DFT results

formula; symmetry; theory; cell volume per atom [Å3/atom]
Ba2 S3 Tl2; C2/m; r2SCAN+rVV10; 30.4
V5W4Al; P4/mmm; DFT (r2SCAN); 14.4
Au2 Pt1 Zn4; Cmmm; DFT (r2SCAN); 16.3
Mo1 Sn1 Ti2; P4/mmm; DFT (r2SCAN); 17.2
InNpO4(OH)2; P-1; DFT (r2SCAN); 11.7
As2 Cs1 Ga1 Zn1; C2/m; r2SCAN+rVV10; 27.7
NaLiRhF5; C2/c; DFT (r2SCAN); 12.3
Ga1 Ni1 Rh3; Cmcm; DFT (r2SCAN); 13.1